DFT results

| crystal | symmetry | experimental value | theory | net magnetic moment [μB/atom] |
|---|---|---|---|---|
| ordered Cd0.8Zn0.2S | No. 82 | - | DFT (r2SCAN) | 0.0 |
| LaTaO4 | Pbcm | - | DFT (r2SCAN) | 0.0 |
| tetragonal spinel NbZnLiO4 | - | - | DFT (r2SCAN) | 0.0 |
| CuAg2NaTe2 | No. 12 | - | DFT (r2SCAN) | 0.0 |
| Sc4C5 | No. 55 | - | r2SCAN+rVV10 | 0.0 |
| ordered CuInTe0.5S1.5 | No. 5 | - | DFT (r2SCAN) | 0.0 |
| Rb3YB2O6 | No. 164 | - | DFT (r2SCAN) | 0.0 |
| α-MnAs | P63/mmc | saturation moment per atom = 1.7 μB (NiAs type, 0 K) | DFT (r2SCAN) | 1.8 |